1. H3NRb2Sn2 (space group P21/c): r2SCAN+rVV10 hole mass along an axis tilted 10° from [101] 0.97 m0, hole mass along an axis tilted 10° from [10−1] 3.9 m0, hole effective mass along the b axis 4.2 m0
2. Al2C2HfNb3 (space group P3m1): r2SCAN meta-GGA L* value 73, CIE a* 2, b* value -1, CIELAB chroma C* 3
3. Nd2O2Te (space group I4/mmm): HSE06 hybrid DFT (remark: 4f levels left out) theoretical band-gap energy 2.26 eV
4. CuInNiSr (space group R3m): r2SCAN meta-GGA ΔH_f -0.21 eV per atom
5. Cu6MgS6 (space group R-3m): r2SCAN meta-GGA average QTAIM atomic volume of Cu 13.0 Å³, average QTAIM atomic volume of Mg 5.8 Å³, average QTAIM atomic volume of S 21.8 Å³
6. O2OsP2RuTb2 (space group P-4m2): r2SCAN meta-GGA mean atomic volume 15.7 A^3/atom
7. Li3Mn2HfSe6 (space group C2/m): r2SCAN meta-GGA ⟨q_Bader⟩(Li) 0.90 e, ⟨q_Bader⟩(Mn) 1.22 e, ⟨q_Bader⟩(Hf) 2.14 e, ⟨q_Bader⟩(Se) -1.21 e
8. K2O12Pu3Zn (space group P-1): r2SCAN meta-GGA CBM effective mass 7.20 m0